Task: estimate the r2SCAN+rVV10 result for the (001) surface plane of CaSc2S4 (Pnma).
Answer: specific surface energy 0.88 J/m2